Simulation summary

compound & symmetry & functional & remark & magnetic moment [μB/atom] \\
\hline
cubic Fe2Nb & Fd-3m, no. 227 & WC & - & 0.94 \\
CoFeBi2O8 & Cmmm & LDA & doubtful: the run may have ended in a false, metastable or unconverged electronic or spin state & 0.36 \\